Computed values

Q: What does r²SCAN give for Hf3Hg2C2 (R-3m)?
A: The theoretical VBM–CBM gap is 0.00 eV.

Task: estimate the HSE06 result for Ba4PdSe3 (P-6m2).
Answer: theoretical VBM–CBM gap 1.04 eV

Task: estimate the r2SCANh result for Al₁₅Cu₈Ag₈SbS₃₂ (P4̄).
Answer: theoretical VBM–CBM gap 2.07 eV

Q: What does HSE06 give for neptunium sesquitelluride (Np₂Te₃) (Pnma)?
A: The theoretical VBM–CBM gap is 0.58 eV.

Q: What does HSE06 give for Ge₂NbOF₇ (Pc)?
A: The theoretical VBM–CBM gap is 4.47 eV.

Q: What does HSE06 give for aluminum phosphide (AlP) (P2/m)?
A: The theoretical VBM–CBM gap is 1.96 eV.
As measured, AlP (F-43m) has a band gap of 2.5 eV (0 K).

Task: estimate the r²SCAN result for Zr₅Sc₅N₄ (P3̄m1).
Answer: theoretical VBM–CBM gap 0.00 eV

Task: estimate the evGW0 result for SrCaO2 (R-3m).
Answer: theoretical VBM–CBM gap 6.18 eV

Q: What does HSE06 give for pyrochlore Sc2Si2O7 (Fd-3m)?
A: The theoretical VBM–CBM gap is 5.67 eV.

Q: What does HSE06 give for AlLaSrBaO₅ (P4/nmm)?
A: The theoretical VBM–CBM gap is 4.14 eV.

Q: What does HSE06 give for CrVO4-type InPO4 (Cmcm)?
A: The theoretical VBM–CBM gap is 4.48 eV.
Experimentally, it has a band gap of 4.5 eV (orthorhombic).

Q: What does HSE06 give for Cu2ZnSnO4 (P2/c)?
A: The theoretical VBM–CBM gap is 1.77 eV.

Q: What does r²SCAN give for Hf₃ScC₄ (R3̄m)?
A: The theoretical VBM–CBM gap is 0.00 eV.

Q: What does HSE06+D3 give for silicon diselenide (SiSe₂) (P2₁/c)?
A: The theoretical VBM–CBM gap is 3.01 eV.
When SiSe2 (phase not stated) is measured, the band gap is 2.4 eV.

Task: estimate the HSE06 result for TiGeO3 (R-3).
Answer: theoretical VBM–CBM gap 2.07 eV

Q: What does DD-r2SCANH with spin-orbit coupling give for CdLuBaPSe₂ (Cmcm)?
A: The theoretical VBM–CBM gap is 1.74 eV.